α-Al2O3 [R-3c], Cl on O's site next to Si on Al's site, charge -1, spin 1/2, about C1 symmetry, nucleus: O with 3 Al at 1.83 to 1.94 Å and 1 Si at 1.84 Å, 1.84 Å from the atom with the most spin
functional: HSE
net p spin on the atom (in its PAW sphere): 0.039 electrons

monoclinic HfO2 [No. 14], Y–N complex (Y_{Hf}–N_{O}), charge -1, spin 1/2, on the O site with 4 Hf at a mean 2.20 Å, about C1 symmetry, nucleus: O with 3 Hf at 2.04 to 2.15 Å, 2.79 Å from the atom with the most spin
functional: HSE
remark: this charge is never the stable one
net p spin on the atom (in its PAW sphere): 0.028 electrons